transition-state theory on r2SCAN+rVV10 predicts that the etch step *RuOCl2 + *Cl → RuOCl3(g) (the Ru is an adatom, and takes Cl from the terrace) on Ru(0001) bearing 6.0 terrace Cl per nm² (periodic surface cell, 1.01 nm² in area) (remark: not checked against measurements; a structure isn't fully relaxed; the products lie above the transition state) has a log10 of the rate constant of crossing the barrier in s⁻¹ (25 °C) of 8.7, a log10 of the rate constant of crossing the barrier in s⁻¹ (250 °C) of 10.4 and a log10 of the rate constant of crossing the barrier in s⁻¹ (600 °C) of 11.3.